Computed values

Crystal & Space group & Case & Functional & Remark & E$_f$ [eV] \\
\hline
Nb$_3$TaC$_2$N$_2$ & P$\bar{6}$m2 & neutral V$_{Ta}$ center, 32-atom supercell, referenced to the pure elements & DFT (LDA) & doubtful: it includes the strain energy of another functional's geometry & 5.10 \\
Al$_3$In$_4$AsSb$_6$ & Cm & neutral As$_{i}$ center, 42-atom supercell, referenced to the pure elements & MACE-MPA-0 (machine-learned potential) & - & 1.22 \\
V$_6$HfP$_4$ & P$\bar{6}$m2 & neutral Vac$_{V}$ center (11-fold site), 33-atom supercell, referenced to the pure elements & DFT (r2SCAN) & - & 2.53 \\
TiIrGe & P-62c & neutral Ti vacancy, 36-atom cell, from the pure elements & SCAN & doubtful: it includes the strain energy of another functional's geometry & 3.78 \\